DFT results

| compound | space group | case | observed | theory | remark | result |
|---|---|---|---|---|---|---|
| NbC (niobium(IV) carbide) | F-43m | - | NbC (fcc, Fm-3m): formation enthalpy -140.6 kJ/mol, or -0.7286 eV/atom (298 K) | PBEsol | - | E_form 0.0 eV atom⁻¹ |
| GeSe2 (germanium diselenide) | I-42d | biaxially strained by +0.8% in the (001) plane | unstrained GeSe2 (amorphous): optical gap 2.1 eV (298 K) | HSE06 | - | computed VBM–CBM gap 2.7 eV |
| InNbS3 | P21/m | - | - | rev-vdW-DF2 | - | mean atomic volume 20 Å^3/atom |
| AuNbN2 | R-3m | - | - | r2SCAN | doubtful | CBM effective mass 0.13 m0 |
| ZnGe2O5 | P-1 | - | - | r2SCAN | - | hole effective mass (harmonic mean over directions) 2.649 m0 |
| Hg4MgSe4Te | Imm2 | - | - | r2SCAN | - | mean atomic volume 30 Å^3/atom |
| InAlGe2O7 | C2/m | - | - | PBEsol | - | D_calc 5.207 g/cc; avg. NN distance rNN 1.801 Å; unit cell dimension a 10.47 Å; unit-cell parameter b 8.403 Å; lattice parameter c 6.385 Å; β angle of the conventional unit cell 115.0 deg |
| HgSn2Se3 | I4/mmm | - | - | r2SCAN | - | reflectance at 589 nm 54.95 %; real refractive index (589 nm) 3.685; imaginary part of the refractive index at 589 nm 3.282; real refractive index (193 nm) 1.085; imaginary part of the refractive index at 193 nm 1.576 |
| Li2NiIn | F-43m | on the lattice of Li2PtIn | - | WC | - | D(E) averaged from about 0.2 eV below to about 0.2 eV above EF 0.499 states/eV per atom; average band velocity magnitude at EF 6.434 10⁵ m/s; maximum atom-resolved spin moment 0.000 μB |
| L12 Ni3Sn | Pm-3m | - | - | WC | - | D(E) averaged from about 0.2 eV below to about 0.2 eV above EF 0.709 states/eV per atom; average band velocity magnitude at EF 1.393 10⁵ m/s; arithmetic mean of the Voigt and Reuss shear moduli 87.73 GPa; Young's modulus (Voigt–Reuss–Hill average) 228.0 GPa; C11 271.1 GPa; C12 148.3 GPa |
| Cu2InAlS2Se2 | P1 | at 1.5 GPa | - | HSE06 | - | computed VBM–CBM gap 1.9 eV |
| Sn2PtTe6 | P-3m1 | -3.6% biaxial strain in the (10-10) plane | - | SOGGA | - | D(E) averaged from about 0.2 eV below to about 0.2 eV above EF 0.453 states/eV per atom |